Q: What does harmonic transition-state theory on rev-vdW-DF2 give for the reaction Ni(tmeda)(CH3)Cl* → Ni(tmeda)Cl* + CH3* on Al-terminated Ni2Al3(10-11) (tmeda: tetramethylethylenediamine) (remark: this method missed its lab check on barriers; a bond is so stretched that an adsorbate may be little more than its pieces)?
A: The base-10 logarithm of the forward reaction rate constant in s⁻¹ at 200 °C is 9.8, the base-10 logarithm of the forward reaction rate constant in s⁻¹ at 300 °C is 10.3 and the base-10 logarithm of the forward reaction rate constant in s⁻¹ at 400 °C is 10.7.